First-principles data

Compound; Symmetry; Functional; Result
Cu4ZnCdAl2Te8; Amm2; r2SCAN; "density 5.624 g/cm^3; average nearest-neighbor distance 2.596 Å; unit-cell parameter a 8.533 Å; unit cell dimension b 8.518 Å; lattice constant c 12.24 Å; average bond length from Zn to its 4 closest atoms 2.657 Å"
As4MoNb; P2/m, no. 10; r2SCAN; "density 7.687 g/cm^3; average nearest-neighbor distance 2.581 Å; unit-cell parameter a 7.782 Å; unit cell dimension b 3.375 Å; lattice constant c 8.669 Å; conventional unit cell angle β 112.0 °"